We ran HSE06 hybrid DFT on Cr2NiAg (P4/mmm) and found that its density of states within about 0.4 eV of the Fermi level is 0.592 states/eV per atom and its largest spin moment on one atom is 3.563 μB.
When TaMoCo3Cu (R3m, No. 160) is calculated with DFT-LDA, the net magnetic moment is 0.0 μB per atom.
When a freestanding sheet of vanadium(III) fluoride is calculated with HSE06 hybrid DFT (remark: doubtful: the cells may be in different spin or electronic states, so their differences needn't come from the stated change), the calculated band gap is 0.0 eV.
When PdGaCl6 (P-1, No. 2) is calculated with r2SCAN meta-GGA, the lattice constant a is 5.961 Å, the lattice constant b is 5.988 Å, the lattice constant c is 6.417 Å, the density is 3.747 g/cm³ and the mean distance to the nearest neighbour is 2.326 Å.
We ran MS-PBEl on La5LuAs6 (C2/m, No. 12) and found that its calculated band gap is 0.0 eV.
We ran GGA-PBEsol on ReCr5 (Cmmm, No. 65) and found that its density of states within about 0.2 eV of the Fermi level is 0.918 states/eV per atom.
When barium zincate (P3121, No. 152) is calculated with HSE06 hybrid DFT, the formation energy is -2.1 eV per atom.
When FePt3 (R-3m) is calculated with GGA-PBEsol, the calculated band gap is 0.0 eV.
We ran GGA-PBEsol on cesium fluorosilicate (Fm-3m, No. 225) (ε_biax = +2% in the (111) plane) and found that its calculated band gap is 7.1 eV.
We ran HISS on C5H5NO3 (P-1, No. 2) and found that its calculated smallest direct gap is 5.168 eV.
We ran HSE06+D3(BJ) on BiAs7S12 (Pm, No. 6) (ε_biax = -1.6% in the (010) plane) and found that its calculated band gap is 1.5 eV.
When In2B2Sb3As (P3m1, No. 156) is calculated with vdW-DF-cx, the volume is 25 Å³ per atom.
We ran GGA-PBEsol on PdSn (P21/m) and found that its mean distance from the Pd site to its 13 nearest neighbours is 3.125 Å.
We ran evGW0@PBEsol on PSiF7 (P-1) and found that its calculated band gap is 7.6 eV.
When Tl3WO3F3 (R3, No. 146) (at 4 GPa) is calculated with HSE06 hybrid DFT, the change in volume is -10.86 %.
When ScIn5B2N8 (P3m1) is calculated with PET-OMat-S (machine-learned potential), the lowest optical phonon at the zone centre (negative if imaginary) is -351.8 cm⁻¹.
When Cd2ZnS2Te (P3m1) (-1.5% uniaxial strain along [1-100]) is calculated with r2SCAN meta-GGA, the mean transverse strain is 0.522 %.
We ran rVV10 on C10H14O4Pd (P-1, No. 2) (remark: doubtful) and found that its mean electron effective mass is 6.48 electron masses.
When TaIrCo4 (F-43m, No. 216) ((001) biaxial strain, ε∥ = +1.5%, ε⊥ = 0) is calculated with r2SCAN meta-GGA, the net magnetic moment is 1.3 μB per atom.
When SnSiGeO6 (P1, No. 1) ((010) biaxial strain, ε∥ = +2.4%, ε⊥ = 0) is calculated with r2SCAN meta-GGA, the mean distance to the nearest neighbour is 1.700 Å, the shortest distance from Si to its first shell of neighbours is 1.618 Å and the longest distance from Si to its first shell of neighbours is 1.637 Å.
When KLiSn4Cl10 (I422) is calculated with optB88-vdW, the mean electron effective mass is 0.62 electron masses.
When YTiTa2O8 (I-4, No. 82) is calculated with HSE06 hybrid DFT, the largest spin moment on one atom is 0.908 μB.
When Mg2CuHg3O6 (C2/m, No. 12) is calculated with GGA-PBEsol, the lowest optical phonon at the zone centre (negative if imaginary) is -33.98 cm⁻¹.
We ran r2SCAN meta-GGA on Li3NbO8 (I-42m, No. 121) and found that its mean electron effective mass is 0.85 electron masses.